First-principles data

Compound  Symmetry  System  Functional  DOS near EF (about ±0.4 eV) [states/eV per atom]
HfTi3Si8  C2  Zn substituting for Si (next to 2 Hf, 6 Si and 4 Ti), 1 in 24  PBE  0.257
tetragonal ordered W0.875Mo0.125  P-4m2, tetragonal  Zr substituting for W (site 2 of 3), Zr doping level: 14.3%  revPBE  0.647